First-principles data

According to rev-vdW-DF2, Ta(NH)Br4(ads) → Ta(NH)Br3(ads) + Br(ads) on ε-TaN(10-11) (N termination) has a Ta-Br distance in the transition state (breaking bond) of 3.32 Å, a magnitude of the transition state's imaginary frequency (rigid slab) of 27 cm-1, a net Bader charge on the adsorbate in the transition state of -1.27 e and a zero-point correction to the forward barrier of -0.01 eV.